First-principles data

InRuCoNb (#216)
functional: r2SCAN
maximum integrated spin magnetization within an atomic sphere: 1.57 μB

VSe3 (#11)
functional: r²SCAN+rVV10
maximum integrated spin magnetization within an atomic sphere: 1.31 μB

BaNi3(P2O7)2 (P21/c)
functional: r²SCAN+U
maximum integrated spin magnetization within an atomic sphere: 1.74 μB
average spin splitting in the highest 1 eV of occupied states: 0.016 eV
avg. spin splitting (CBM to CBM + 1 eV): 0.002 eV
E(best non-AM order) − E(best AM order): 0.7 meV per magnetic atom

CaLaCo (C2/m)
functional: r²SCAN+rVV10
maximum integrated spin magnetization within an atomic sphere: 1.47 μB

BaO4 (#5)
functional: r2SCAN
maximum integrated spin magnetization within an atomic sphere: 0.31 μB
E(best non-AM order) − E(best AM order): -1.3 meV per magnetic atom

Rb3NpSn2Te6 (C2/m)
functional: r²SCAN+rVV10
maximum integrated spin magnetization within an atomic sphere: 3.32 μB

Au4CoSc5 (#123)
functional: r2SCAN
maximum integrated spin magnetization within an atomic sphere: 1.53 μB

Nb2Mn3Ni (R-3m)
functional: r2SCAN
maximum integrated spin magnetization within an atomic sphere: 3.03 μB

CoLi4F7 (#44)
functional: r²SCAN+U
maximum integrated spin magnetization within an atomic sphere: 3.19 μB

Pd2Cr (#71)
functional: r2SCAN
maximum integrated spin magnetization within an atomic sphere: 3.31 μB

Ba2V3O9H (#11)
functional: r²SCAN+U
maximum integrated spin magnetization within an atomic sphere: 1.52 μB
average spin splitting in the highest 1 eV of occupied states: 0.002 eV
avg. spin splitting (CBM to CBM + 1 eV): 0.010 eV
E(best non-AM order) − E(best AM order): 0.0 meV per magnetic atom

Ra2Cu(PO4)2 (C2/m)
functional: r²SCAN+U
maximum integrated spin magnetization within an atomic sphere: 0.72 μB